{"compound": "Ca4SnS5", "space_group": "I4", "system": "at 300 K", "method": "r²SCAN", "phonon frequency below which 50% of the heat is carried [1/cm]": 68, "phonon frequency below which 90% of the heat is carried [1/cm]": 204}
{"compound": "AgInTeSe", "space_group": "I212121", "system": "at 300 K", "method": "r2SCAN+rVV10", "phonon frequency below which 50% of the heat is carried [1/cm]": 22, "phonon frequency below which 90% of the heat is carried [1/cm]": 78}
{"compound": "VPt3", "space_group": "Pm-3m", "system": "at 600 K", "method": "r²SCAN", "phonon frequency below which 50% of the heat is carried [1/cm]": 75, "phonon frequency below which 90% of the heat is carried [1/cm]": 150}
{"compound": "YVO3", "space_group": "P63cm", "system": "at 300 K", "method": "r2SCAN+U", "phonon frequency below which 50% of the heat is carried [1/cm]": 73, "phonon frequency below which 90% of the heat is carried [1/cm]": 149}
{"compound": "PtF4", "space_group": "Fdd2", "system": "at 300 K", "method": "r²SCAN", "phonon frequency below which 50% of the heat is carried [1/cm]": 38, "phonon frequency below which 90% of the heat is carried [1/cm]": 113}
{"compound": "Sr3DyRhO6", "space_group": "R-3c", "system": "at 300 K", "method": "r²SCAN", "phonon frequency below which 50% of the heat is carried [1/cm]": 66, "phonon frequency below which 90% of the heat is carried [1/cm]": 162}
{"compound": "InSbTe3", "space_group": "P21/m", "system": "at 300 K", "method": "r2SCAN+rVV10", "phonon frequency below which 50% of the heat is carried [1/cm]": 25, "phonon frequency below which 90% of the heat is carried [1/cm]": 74}
{"compound": "double perovskite Sr2MnMoO6", "space_group": "P21/c", "system": "at 300 K", "method": "r2SCAN+U", "phonon frequency below which 50% of the heat is carried [1/cm]": 55, "phonon frequency below which 90% of the heat is carried [1/cm]": 208}
{"compound": "CdGa2SnAs4", "space_group": "I-42m", "system": "at 300 K", "method": "r2SCAN+rVV10", "phonon frequency below which 50% of the heat is carried [1/cm]": 37, "phonon frequency below which 90% of the heat is carried [1/cm]": 103}
{"compound": "GaS2", "space_group": "P-1", "system": "at 300 K", "method": "r2SCAN+rVV10", "phonon frequency below which 50% of the heat is carried [1/cm]": 55, "phonon frequency below which 90% of the heat is carried [1/cm]": 123}
{"compound": "MgScGaO4", "space_group": "Imma", "system": "at 600 K", "method": "r²SCAN", "phonon frequency below which 50% of the heat is carried [1/cm]": 84, "phonon frequency below which 90% of the heat is carried [1/cm]": 241}
{"compound": "Cu2ZnSnSe2S2", "space_group": "Fmm2", "system": "at 300 K", "method": "r²SCAN", "phonon frequency below which 50% of the heat is carried [1/cm]": 33, "phonon frequency below which 90% of the heat is carried [1/cm]": 73}